When monoclinic Ba2Cu(PO4)2 [C2/m, monoclinic] is calculated with r2SCAN, the B/G is 2.50, the longitudinal elastic wave velocity (vl) is 4.96 km s⁻¹, the shear-wave speed cs is 2.53 km s⁻¹, the Debye velocity is 2.84 km s⁻¹, the ΘD is 335 K and the minimum lattice thermal conductivity is 0.88 W/(m·K).
When Cu2NiBS4 [I-4] is calculated with r2SCAN, the principal component of the electric field gradient at the nickel site is -0.48 ×10²¹ V/m², the EFG asymmetry parameter η at the Ni site is 0.00, the size of the Ni NMR quadrupolar coupling CQ is 1.88 MHz, the highest pure quadrupole resonance frequency of nickel is 0.940 MHz, the principal component of the electric field gradient at the boron site is -0.03 ×10²¹ V/m² and the principal component of the electric field gradient at the sulfur site is 7.15 ×10²¹ V/m².